{"compound": "iron selenide FeSe", "space_group": "Fm-3m", "method": "r2SCAN+rVV10", "remark": "not the ground state; doubtful: it includes the strain energy of another functional's geometry", "relative total energy (P4/nmm phase taken as zero) [meV atom⁻¹]": 11.35}